Formula & Space group & Method & Modulus of rigidity [GPa] & Young's modulus E [GPa] \\
\hline
CaSnSe2 & I41/amd & r2SCAN+rVV10 & 31 & 78 \\
monoclinic AuLaMn₂O₁₂Te₂ & C2/c & r2SCAN+U & 49 & 128 \\
RbBa4O4 & I4/m & r2SCAN & 23 & 60 \\
trigonal K₂O₂Sr & P3̄m1 & r2SCAN+rVV10 & 20 & 50 \\
monoclinic AsFO₂ & Cc & r2SCAN+rVV10 & 71 & 155 \\
rhombohedral C₅MoZr₄ & R3̄m & r2SCAN & 178 & 433 \\
defect chalcopyrite cobalt thiogallate & - & r2SCAN & 31 & 78 \\
monoclinic BiCaO₆SrTa & P2₁ & r2SCAN & 48 & 127 \\
tetragonal O₆ReTl₂ & P4₂/mnm & r2SCAN & 43 & 116 \\
orthorhombic O₅SbV & P2₁2₁2₁ & r2SCAN & 47 & 115 \\
triclinic Nb₃O₂₆SbTi₈ & P1 & r2SCAN & 86 & 217 \\
rhombohedral BaP₂Ti & R3̄m & r2SCAN & 41 & 105 \\
hexagonal titanium monosulphide (TiS) & P6̄m2 & r2SCAN & 107 & 259 \\
orthorhombic Hg₂S₃Zn & Cmc2₁ & r2SCAN & 20 & 55 \\
ScHf6Pt7Ge7 & Imm2 & r2SCAN & 57 & 153 \\
monoclinic AgSe₈Y₅ & C2/m & r2SCAN & 29 & 73 \\
tetragonal ordered Mg₀.₅Zn₆.₅P₂Se₄ & P4̄2m & r2SCAN+rVV10 & 36 & 92 \\
AgBiS2 & R-3m & r2SCAN+rVV10 & 21 & 58 \\
tetragonal Cl₂InTl & P4mm & r2SCAN+rVV10 & 9 & 23 \\
hexagonal CMo₂Si & P6₃/mmc & r2SCAN & 94 & 248 \\
MgTi3N & Pm-3m & r2SCAN & 86 & 216 \\
Cu8Si & I4/mmm & r2SCAN & 53 & 145 \\
L12 yttrium trialuminide & - & r2SCAN & 71 & 166 \\
TlIn5Hf2(BO3)8 & R-3 & r2SCAN & 53 & 139 \\